## ZrNbMo2 in P4/mmm
r2SCAN meta-GGA results
calculated bandgap: 0.00 eV

## BaLa2S4 in I-42d
HSE06 hybrid DFT results
calculated bandgap: 3.01 eV

## Li2BaCl4 in I-42d
HSE06 hybrid DFT results
calculated bandgap: 6.93 eV

## Tl3Ca2PaSe6 in C2/m
HSE06 hybrid DFT results
calculated bandgap: 2.09 eV